First-principles data

| Compound | System | Method | Wiberg bond order from V to F | Wiberg bond order from V to oxo | Wiberg bond order from V to hydroxide | Lowest Wiberg bond order from V to water | Highest Wiberg bond order from V to water |
|---|---|---|---|---|---|---|---|
| aqueous [VOF2(OH)(H2O)2] | distorted octahedral, singlet | ωB97M-V/SMD//B3LYP-D4 with no outer waters | 0.64 | 2.11 | 1.01 | 0.12 | 0.26 |